First-principles data

Crystal  Theory  Remark  Γ_hop per path in the easiest direction at 25 °C [s⁻¹]  Γ_hop per path in the easiest direction at 100 °C [s⁻¹]  Γ_hop per path in the easiest direction at 250 °C [s⁻¹]  Γ_hop per path in the easiest direction at 400 °C [s⁻¹]
single Na atom adsorbed on the H-passivated Ge(100)-2×1 surface with one H per dimer atom  transition-state theory on r2SCAN+rVV10  this method missed its lab check on barriers; it lies within the top layers, so is no ordinary adatom; may depend on the cell and k-mesh; only a scale, as the barrier is under 3 kT  6.8e+11  8.7e+11  1.2e+12  1.4e+12
a single V adatom on Cu(111)  transition-state theory on PBEsol with r2SCAN+rVV10's prefactor  the same calculation in r2SCAN+rVV10 missed its lab check on barriers; only a scale, as the barrier is under 3 kT  8.2e+11  9.6e+11  1.1e+12  1.3e+12